[PBEsol] CuAl [P4/mmm]: density = 5.777 g/cm³, mean distance to the nearest neighbour = 2.572 Å, lattice constant a = 3.066 Å, lattice constant c = 2.769 Å, mean distance from the Cu site to its 8 nearest neighbours = 2.572 Å; vs measured: CuAl (body-centered orthorhombic): density = 5.13 g/cm³